crystal; space group; case; theory; remark; result
ZnLa₂Ca; Immm; (001) face, 18.4 Å film; HSEsol+SOC; -; N(E) within ~0.2 eV of E_F 1.012 states/eV per atom
Bi5Se8; F-43m; (001) surface, 11.9 Å film; r2SCAN+D4+SOC; -; N(E) within ~0.2 eV of E_F 0.393 states/eV per atom
CuIr₂Mg₃; Cmmm; (100) face, 4.3 Å film; DFT-LDA; -; N(E) within ~0.2 eV of E_F 0.444 states/eV per atom
tantalum diarsenide; -; (101) thin film, about 10 Å thick, with Ge for the outermost As; N12; -; N(E) within ~0.2 eV of E_F 0.411 states/eV per atom
AlGa₄In; C2/m; -; mBEEF; doubtful; N(E) within ~0.2 eV of E_F 0.387 states/eV per atom
Ag₂Pt₃; R3̄m; (101̄1) face, 9.6 Å film; MVS; -; N(E) within ~0.2 eV of E_F 0.842 states/eV per atom
Ir₅Mn; -; (010) thin film, about 11 Å thick, with Rh for the outermost Ir; DFT (PBEsol); -; "N(E) within ~0.2 eV of E_F 1.084 states/eV per atom; spin polarization around the Fermi energy 18.86 %; largest local magnetic moment (spin contribution) 2.323 μB"
RhTa₅; P4/mmm; (110) face, 9.2 Å film; HSE06 hybrid DFT; -; N(E) within ~0.2 eV of E_F 0.640 states/eV per atom
Al₂Mo₂Ti; -; (100) thin film, about 10 Å thick (on the ordered crystal's own axes), with Ge for the outermost Al; optB88-vdW; -; N(E) within ~0.2 eV of E_F 0.779 states/eV per atom
AlAu₅; P6̄2m; (101̄0) face, 12.9 Å film; r2SCAN meta-GGA; -; N(E) within ~0.2 eV of E_F 0.308 states/eV per atom
CuNiY; -; (110) thin film, about 9 Å thick (on the ordered crystal's own axes); mBEEF; -; N(E) within ~0.2 eV of E_F 0.570 states/eV per atom
La4AgIn; P4/mmm; -; DFT-LDA; -; N(E) within ~0.2 eV of E_F 1.302 states/eV per atom
IrTi; -; (010) thin film, about 8 Å thick ({110} on the underlying tetragonal axes), with Pt for the outermost Ir; rev-vdW-DF2; -; N(E) within ~0.2 eV of E_F 1.320 states/eV per atom
In₃Pd₂Mg₂; C2/m; (100) face, 9.1 Å film; DFT (PBEsol); -; N(E) within ~0.2 eV of E_F 0.410 states/eV per atom
MnScGe; I4/mmm; (001) face, 6.7 Å film; DFT-LDA; -; "N(E) within ~0.2 eV of E_F 0.933 states/eV per atom; spin polarization around the Fermi energy -33.40 %; largest local magnetic moment (spin contribution) 1.474 μB"
Al₄InRh₅; P4/mmm; (110) face, 8.4 Å film; r2SCAN meta-GGA; -; N(E) within ~0.2 eV of E_F 0.414 states/eV per atom